Computed values

tetragonal intermetallic TiNi₈ (I4/mmm, no. 139) by PBEsol (remark: without LO-TO splitting) → maximum zone-center phonon frequency (no LO-TO splitting) 287 cm^-1
rhombohedral intermetallic Ag₆Cu (R-3, no. 148) by EAM (force field) (remark: without LO-TO splitting) → maximum zone-center phonon frequency (no LO-TO splitting) 170 cm^-1